Calculated properties

According to PET-MAD (a learned potential), Si migration along O-Si⁴⁺-O at the Si(001)/SiO2 interface under +0.7% strain (model A, around site 19, Si-O-Si angles 144° and 155°) has a formation energy (reference: atom in c-Si) of 3.00 eV and an activation barrier E_a for the diffusion jump of 2.16 eV.